formula; system; method; remark; calculated band centre of the Bi p gap band above the VBM [eV]; calculated bottom of the Bi p in-gap level, above E_VBM [eV]; calculated E_top(Bi p gap level) − E_VBM [eV]; occupancy of the Bi p level in the band gap [%]; projected weight on Bi of the Bi p-orbital gap state [%]
Bi-doped GaN (P63mc, 6.25% of N sites substituted, 2.7×10²¹ cm⁻³); periodic dopants in charge state q = 0, undoped lattice parameters from r2SCAN, w/o SOC; TASK on r²SCAN geometries; not checked against measurements; 0.88; -0.06; 1.49; 100; 35